| Formula | Space group | System | Method | Result |
|---|---|---|---|---|
| AgSbO2(OH)2 | C2/m | - | rev-vdW-DF2 | enthalpy of formation -1.00 eV per atom |
| NdNiGe3 | I4mm | (213) surface, no spin | r2SCAN | surface energy 0.95 J m-2 |
| Mn$_{3}$FeSb$_{4}$ | P$\bar{3}$m1 | - | r2SCAN | enthalpy of formation -0.14 eV per atom |
| Nb$_{4}$MnAlSi$_{2}$ | I4/mcm | - | r2SCAN | mean atomic volume 15.7 Å^3/atom |